compound, space group, system, functional, remark, O 1s core-level shift relative to the same site in the perfect crystal [eV], O 1s core-level shift with respect to the site-averaged pristine bulk value [eV]
InGaZnO4, "P2/m, no. 10", "vacancy-vacancy pair (V_In–V_O), Ga and Zn ordered in rows, charge -1, on the O site with 1 Zn at 1.98 Å and 3 In at 2.15 to 2.17 Å and the In site with 6 O at 2.15 to 2.21 Å, atom: O with 1 Zn at 1.88 Å and 2 In at 2.06 Å, 2.4 Å from the defect", HSE06 ΔSCF on r2SCAN geometries, such values missed their lab check, -1.46, -1.70